Calculated properties

1. cubic perovskite cesium strontium trifluoride: PBE calculated bandgap 6.22 eV
2. PdAgTl2F6 (Fm-3m): r²SCAN ΔH_f -1.67 eV per atom